Crystal & Symmetry & System & Theory & Remark & E$_{vac}$ − E$_{VBM}$ [eV] \\
\hline
ThGeO$_4$ (thorium germanate) & I4$_1$/a & (001) slab, 8.6 Å film & r2SCAN+D3(BJ)-ATM & - & 7.0 \\
Pb$_3$S$_2$Se & Immm & (010) slab, 6.0 Å film & DFT-LDA & - & 4.6 \\
SnPb$_3$S$_2$Se$_2$ & - & atomically thin sheet & WC & doubtful & 4.5 \\
Ga2Al2SiO8 & C2/m & (001) surface, 14.9 Å film & DFT (PBEsol) & - & 6.7 \\